Compound  Space group  Method  Magnetic moment [μB/atom]
C18 Ca3 F2  P3m1  r2SCAN+rVV10  0.00
Cu7 Mn1  Fm3̄m  r2SCAN  0.00
B6 In4 O18 Ru1 Ti1  P1̄  r2SCAN  0.00
potarite (PdHg)  -  r2SCAN  0.00